HSE06 predicts that FrNbN2 (Fd-3m) has a calculated bandgap of 2.57 eV.

HSE06 predicts that Ca₂BiBr (R3̄m, no. 166) (+2% [0001] uniaxial strain) has an average transverse strain of -0.401 %.

r²SCAN predicts that YScO₄ (Cm, no. 8) ((010) biaxial strain, ε = -1%) has an E(ε) − E(0) of 1.592 meV atom⁻¹ and an average in-plane normal stress (+ tensile, − compressive) of -2.151 GPa.

HSE06 predicts that TaGe₂ (P4/nmm, no. 129) has an electronic density of states near the Fermi level (within about 0.2 eV) of 0.319 states/eV per atom.

HSE06 predicts that Ti₂ZnAl₃ (R3̄m, no. 166) has a bulk modulus B of 121 GPa.

PET-OMat-S (machine-learned potential) gives In2Ga2SbAs3 (Cm) a G_H of 28.19 GPa, a Young's modulus E in the Hill approximation of 71.08 GPa, an ω_max(Γ) of the simulation cell of 235.9 cm⁻¹, a Poisson's ratio (Hill) of 0.261, a Vickers hardness predicted by an empirical model of 4.256 GPa and a longitudinal wave velocity of the polycrystalline aggregate of 4.063 km s⁻¹.

r2SCAN+D3(BJ) gives 1T-TaTe₂ (P3̄m1, no. 164) an electronic density of states near the Fermi level (within about 0.2 eV) of 0.577 states/eV per atom and an average Fermi velocity of 5.175 10⁵ m/s.

LDA predicts that In₄AlAs₂NSb₂ (Cm, no. 8) has an electronic density of states near the Fermi level (within about 0.4 eV) of 0.123 states/eV per atom.